{"compound": "Sc-V compound ScV₂", "space_group": "I4/mmm", "system": "(1 0 1) facet, 9.0 Å thin film", "method": "MS1", "remark": "doubtful: it includes the strain energy of another functional's geometry", "E_surf [J/m²]": 2.04}
{"compound": "Ca-Ni-Zn compound Ca₂Ni₂Zn", "space_group": "Immm", "system": "(1 0 0) facet, 6.1 Å thin film", "method": "DFT-r2SCAN", "E_surf [J/m²]": 1.04}
{"compound": "titanium cobalt germanide (TiCoGe)", "space_group": "Pnma", "system": "(1 0 0) facet, 12.3 Å thin film", "method": "DFT (LDA)", "remark": "doubtful: it includes the strain energy of another functional's geometry", "E_surf [J/m²]": 2.38}
{"compound": "sodium lithium cobalt hydride (Na₂LiCoH₆)", "space_group": "Fm-3m", "system": "(1 1 0) facet, 4.9 Å thin film", "method": "SevenNet-l3i5 (machine-learned potential)", "E_surf [J/m²]": 0.42}
{"compound": "nickel(II) stannate (NiSnO₃)", "space_group": "R-3", "system": "(10-11) facet, 8.6 Å thin film", "method": "SOGGA", "remark": "doubtful: it includes the strain energy of another functional's geometry", "E_surf [J/m²]": 1.44}
{"compound": "copper manganese bismuth selenide (CuMnBiSe₃)", "space_group": "P2₁/m", "system": "(0 1 0) facet, 3.9 Å thin film", "method": "HISS", "remark": "not the ground state; doubtful: it includes the strain energy of another functional's geometry", "E_surf [J/m²]": 0.15}
{"compound": "SrMg2O3", "space_group": "Immm", "system": "(100) surface, 8.3 Å film", "method": "DFT-r2SCAN", "E_surf [J/m²]": 1.56}
{"compound": "Fe-Pd-Au compound FePd₃Au", "space_group": "C2/c", "system": "(0 0 1) facet, 4.5 Å thin film", "method": "DFT-r2SCAN", "E_surf [J/m²]": 1.41}